ωB97X-D3(BJ) run on post-reaction complex of the ligand exchange W(CH3)6 + BH3 → WH(CH3)5 + BH2CH3 in the gas phase, singlet finished: distance between the W and C atoms whose bond is broken in the reaction = 3.74 Å, Mayer bond index of the W-C bond that the reaction cleaves = 0.00, distance between the B and H atoms whose bond is broken in the reaction = 1.32 Å, Mayer bond index of the B-H bond that the reaction cleaves = 0.49, tungsten–hydrogen distance for the bond that the reaction forms = 1.89 Å, MBO of the W–H bond that forms in the reaction = 0.43